MoO₂Br₂* + SiI₃* → MoO₂Br* + SiBrI₃* on the Mo/Si-terminated tetragonal MoSi₂(110) surface by rev-vdW-DF2 (remark: a much lower path may exist) -> stretched Mo-Br bond length in the TS geometry (bond breaking) 3.57 Å, dTS(Br-Si), forming bond 2.97 Å, rigid-slab imaginary frequency at the first-order saddle point, given as a positive number 43 1/cm, net charge on the adsorbate at the saddle point (Bader partitioning) -1.45 e, ZPE(TS) − ZPE(reactant state) -0.02 eV